Calculated properties

Within r²SCAN, Si at the As position (Si_As) in MgZnSn2As4 (No. 82) (sublattice concentration 1/16) is found to have a substitution energy of 1.81 eV.
Within HSE06+D3(BJ), Ge at the Nb position (Ge_Nb) in 1T-NbS2 (sublattice concentration 1/9) is found to have a substitution energy of 2.69 eV.
Li at the Ga position (Li_Ga) in V6IrGa (No. 200) (sublattice concentration 1/4) was studied in r2SCAN+rVV10, where its substitution energy equals 2.70 eV.
Within GAM, Nb at the Ta position (Nb_Ta) (site 1 of 2) in Ta3PbS6 (No. 193) (sublattice concentration 1/12) is found to have a substitution energy of -0.20 eV.
Lu at the Ba position (Lu_Ba) (next to 12 Ba) in ordered Ba0.75Sr0.25 (No. 187) (sublattice concentration 1/27) was studied in r²SCAN, where its substitution energy equals 1.11 eV.
Br at the S position (Br_S) (site 1 of 5) in Sn3Pt2S10 (No. 12) (sublattice concentration 1/30) was studied in HSE06+D3(BJ) (remark: doubtful: it includes the strain energy of another functional's geometry), where its substitution energy equals 0.81 eV.
Within r²SCAN, Ir substituting for Ti in MoSi2-type Ti2Pd (I4/mmm) (1 in 18) is found to have a substitution energy of -0.28 eV.
Within r²SCAN, N at the O position (N_O) in La3SnO (No. 166) (sublattice concentration 1/7) is found to have a substitution energy of 2.53 eV.